| Crystal | Symmetry | System | expt. | Method | Remark | Result |
|---|---|---|---|---|---|---|
| Bi on an InAlAs₂(001) substrate | - | - | - | r²SCAN | - | specific interfacial energy 0.72 J/m^2 |
| Ca2La3Sn3 | P63/mcm | - | - | r²SCAN | - | DOS(EF) (with SOC) 0.11 per eV per atom |
| CoRhTaO6 | P42nm | - | - | r2SCAN+U | - | calculated E_gap 0.00 eV |
| Ca2InSbO6 | P21/c | holes | - | HSE06+SOC | The holes are so heavy that they may hop rather than move in bands, which the calculation assumes | maximum S²σ/τ at 300 K 15 ×10¹⁰ W/(m K² s); maximum S²σ/τ at 600 K 18 ×10¹⁰ W/(m K² s); maximum S²σ/τ at 900 K 17 ×10¹⁰ W/(m K² s) |
| Ti9SnO20 | C2/m | neutral Ti vacancy, site 4i at 0.4 0 0.91, Ti-rich | - | r²SCAN | - | ΔEf 13.49 eV |
| CuPtRhS₄ | Imma | - | - | HSE06+SOC | - | intrinsic electrical conductivity in the a direction divided by the relaxation time at 900 K 0.010 ×10¹⁸ per Ω m s; σb/τ (undoped, 900 K) 0.011 ×10¹⁸ per Ω m s; undoped electrical conductivity over relaxation time along the c axis at 900 K 0.0090 ×10¹⁸ per Ω m s |
| P₂O₅ | Fdd2 | at a temperature of 600 K | - | r²SCAN | - | phonon frequency below which 50% of the heat is carried 140 1/cm; phonon frequency below which 90% of the heat is carried 505 1/cm |
| clinopyroxene ZnSiO₃ | - | V_{Zn}, crystallographic site 4e, x/a = 0, y/b = 0.77, z/c = 0.25 | - | r2SCAN with HSE06 band edges | - | (+3/+2) triple donor level above the valence band 0.16 eV; (+3/+2) triple donor level below the conduction band 5.39 eV |
| Bi₆Cu₃S₁₀I | Pnma | r2SCAN-optimized structure | - | G0W0 from HSE06 | - | calculated direct gap Eg^dir 1.47 eV |
| Ca₃Ni₈Pd | R3̄m | - | - | r2SCAN+SOC | - | magneto-crystalline anisotropy energy density K_MCA 0.21 MJ/m³; magneto-crystalline anisotropy energy E_MCA 0.029 meV per magnetic atom; anisotropy field 2.5 T; hardness parameter κ 2.47; theoretical maximum energy product 8 kJ/m³ |
| V₂O₃(SeO₃)₂ | P2₁/c | Si_{V}, 4e site at (0.04, 0.17, 0.43), most favorable growth conditions for the defect | - | r2SCAN+rVV10 with HSE06 band edges | further charges may be stable | formation energy at the VBM for charge state 0 2.93 eV; formation energy at the VBM for charge state -1 4.19 eV |
| wurtzite AlN | P6₃mc | - | - | r²SCAN | - | scattering efficiency of the strongest Raman line 37 ×10⁻⁹ per cm per sr; Raman scattering efficiency dS/dΩ summed over all modes 81 ×10⁻⁹ per cm per sr |
| BaHf2O5 | C2/m | Nb on Hf's site, site 4i at 0.46 0 0.29 | - | r2SCAN with HSE06 band edges | - | ZPL energy for hole capture by the 0 charge state 3.94 eV; Franck–Condon shift for hole capture at charge 0 1.15 eV; mean phonon energy of the q → q + 1 hole-capture transition with q = 0 75 meV; lower-bound Huang-Rhys factor for capture of a hole by the defect with charge 0 15.4; classical nonradiative hole-trapping barrier (defect charge 0 before capture) 1.69 eV; luminescence band maximum for radiative capture of a hole by the defect with charge 0 2.79 eV |
| Sr₂NiIr₃Ga₄ | P4̄m2 | - | - | r²SCAN | - | absolute value of the nuclear quadrupole coupling constant of nickel 1.45 MHz; highest Ni NQR frequency 0.727 MHz |
| BaZrWO₆ | P3̄1c | hole transport | - | HSE06+SOC | - | largest ratio of power factor to scattering time at 300 K with a thermopower of at least 100 μV/K in magnitude 4.9 ×10¹⁰ W/(m K² s) |
| YPtZn₂Ga | Imm2 | - | - | r²SCAN | - | platinum electric field gradient (Vzz) -16.8 ×10²¹ V/m²; (Vxx − Vyy)/Vzz at the Pt site 0.48 |
| VFeCoNi | Pmmm | - | - | r2SCAN+SOC | - | magneto-crystalline anisotropy energy density K_MCA 0.27 MJ/m³; magneto-crystalline anisotropy energy E_MCA 0.026 meV per magnetic atom; anisotropy field 1.4 T; hardness parameter κ 1.22; theoretical maximum energy product 46 kJ/m³ |
| CsTa₃O₆(SeO₃)₂ | P3̄m1 | Oᵢ | - | r2SCAN with HSE06 band edges | further charges may be stable | (+2/0) transition level above the valence band 1.50 eV; (+2/0) transition level below the conduction band 2.65 eV; (0/−2) transition level above the valence band 2.00 eV; (0/−2) transition level below the conduction band 2.14 eV |
| CdGa₄Sb₄S | R3m | - | - | r2SCAN+rVV10 | - | single-axis rms displacement u_rms (Cd, 298 K) 0.129 Å; single-axis rms displacement u_rms (Ga, 298 K) 0.112 Å; single-axis rms displacement u_rms (Sb, 298 K) 0.105 Å; single-axis rms displacement u_rms (S, 298 K) 0.110 Å |
| V₄OF₁₁ | P1 | - | - | r2SCAN+SOC | - | magneto-crystalline anisotropy energy density K_MCA 0.024 MJ/m³; magneto-crystalline anisotropy energy E_MCA 0.0075 meV per magnetic atom |
| rhabdophane-type LaPO₄ | - | - | LaPO4 (P21/c): band gap 8.7 eV | GW (G0W0 from r2SCAN) | - | calculated E_gap 8.19 eV |
| C₁₂H₁₈MnO₁₄S₂ | P1̄ | - | - | r2SCAN+SOC | - | magneto-crystalline anisotropy energy density K_MCA 0.0031 MJ/m³; magneto-crystalline anisotropy energy E_MCA 0.0088 meV per magnetic atom |
| HgCd3Cl8 | R-3m | Mn on Cd's site, in equilibrium with the phases into which the crystal would decompose | - | r2SCAN+rVV10 with HSE06 band edges | - | formation energy at the VBM for charge state +1 -1.15 eV; formation energy at the VBM for charge state 0 0.00 eV |
| CsGeTaS₅ | P1̄ | - | - | HSE06+SOC | - | zero-doping Seebeck coefficient at 900 K in the second most conductive principal direction 320 uV/K |